* tetragonal Sr2FeO2F2 (I4/mmm, no. 139): PBEsol total magnetic moment per atom 0.4 Bohr magnetons per atom
* tetragonal ordered Ta4Al0.5Ga0.5Ge (P422, no. 89): PBEsol DOS within ~0.4 eV of E_F 0.595 states/eV per atom, arithmetic mean of the Voigt and Reuss shear moduli 120.3 GPa, polycrystalline Young's modulus (Hill) 302.4 GPa, maximum zone-centre phonon frequency ω_max of the modelled cell 423.1 1/cm, alloy formation enthalpy from the I422 parent compounds Ta4AlGe and Ta4GaGe -0.265 meV atom⁻¹, Hill-averaged Poisson ratio 0.257